First-principles data

* monoclinic BiP₂Te₃Y₆ [C2/m, No. 12]: r²SCAN+rVV10 Bader partial charge averaged over Y sites 1.72 e, Bader partial charge averaged over Bi sites -1.71 e, Bader partial charge averaged over P sites -2.15 e, Bader partial charge averaged over Te sites -1.44 e
* orthorhombic AlGaS₃ [Cmc2₁, No. 36]: r²SCAN+rVV10 Bader partial charge averaged over Ga sites 1.32 e, Bader partial charge averaged over Al sites 2.36 e, Bader partial charge averaged over S sites -1.22 e
* monoclinic C₄H₂Cl₂N₄O₂ [C2/c, No. 15]: r²SCAN+rVV10 Bader partial charge averaged over C sites 0.95 e, Bader partial charge averaged over H sites 0.51 e, Bader partial charge averaged over O sites -0.50 e, Bader partial charge averaged over N sites -0.88 e, Bader partial charge averaged over Cl sites -0.15 e
* triclinic C₂₈H₂₂Cl₂CuN₆O₂S₂ [P1̄, No. 2]: r²SCAN+rVV10 Bader partial charge averaged over Cu sites 1.05 e, Bader partial charge averaged over C sites 0.27 e, Bader partial charge averaged over O sites -1.14 e, Bader partial charge averaged over N sites -1.31 e, Bader partial charge averaged over H sites 0.07 e, Bader partial charge averaged over S sites 0.62 e
* Rh4Pt3Cu [C2/m]: r²SCAN Bader partial charge averaged over Rh sites 0.10 e, Bader partial charge averaged over Pt sites -0.25 e, Bader partial charge averaged over Cu sites 0.33 e
* cubic CuS₄Sb₂ [Fd3̄m, No. 227]: r²SCAN Bader partial charge averaged over Cu sites 0.64 e, Bader partial charge averaged over Sb sites 1.31 e, Bader partial charge averaged over S sites -0.82 e
* rhombohedral BrH₂Np [R3̄m, No. 166]: r²SCAN+rVV10 Bader partial charge averaged over Np sites 1.84 e, Bader partial charge averaged over H sites -0.60 e, Bader partial charge averaged over Br sites -0.63 e
* ZrRhCuAl [F-43m]: r²SCAN Bader partial charge averaged over Zr sites 1.61 e, Bader partial charge averaged over Rh sites -2.09 e, Bader partial charge averaged over Cu sites -0.74 e, Bader partial charge averaged over Al sites 1.23 e
* Sc5Ir4Pd [P4/mmm]: r²SCAN Bader partial charge averaged over Sc sites 1.62 e, Bader partial charge averaged over Ir sites -1.70 e, Bader partial charge averaged over Pd sites -1.34 e
* hexagonal Cu₉Mn₃P₇Pr₂ [P6̄, No. 174]: r²SCAN Bader partial charge averaged over Pr sites 1.62 e, Bader partial charge averaged over Mn sites 0.99 e, Bader partial charge averaged over Cu sites 0.18 e, Bader partial charge averaged over P sites -1.12 e
* tetragonal GeNa₄S₄ [P4̄2₁c, No. 114]: r²SCAN Bader partial charge averaged over Na sites 0.85 e, Bader partial charge averaged over Ge sites 1.43 e, Bader partial charge averaged over S sites -1.21 e
* orthorhombic Ga₂InPd [Cmcm, No. 63]: r²SCAN Bader partial charge averaged over Pd sites -0.90 e, Bader partial charge averaged over In sites 0.57 e, Bader partial charge averaged over Ga sites 0.16 e